Computed values

Compound; Symmetry; System; Functional; Volume [Å³ per atom]
LuAgMnO4; Pbcm; -; PBE+U; 13.0
ZrMnAuIn; P4mm; ε_biax = +1% in the (110) plane; PBE; 19.5
Sr2HfRuO6; I4/m; -; MACE-MPA-0 (machine-learned potential); 13.3
ordered In0.5Ga0.5As; P3m1; ε_biax = -0.5% in the (0001) plane; revTPSS; 25.5